With DFT (r2SCAN), we obtain for the (001) surface of Sr2Rh4PtB4 in Fmmm (ending in half a plane of Rh over Sr) a work function φ of 3.16 eV.
Calculations on the (111) surface of Gd3OSc in No. 221 (outermost layer Gd3Sc, subsurface O) with DFT (r2SCAN) yield a work function φ of 3.61 eV.
Calculations on the (001) surface of LiO8 in No. 10 (outermost layer 2 O, subsurface Li) with r2SCAN+rVV10 yield a work function φ of 5.26 eV.
With DFT (r2SCAN), we obtain for the (111) surface of B6Co21Ge2 in No. 225 (outermost layer 7 Co, subsurface Co) a work function φ of 4.84 eV.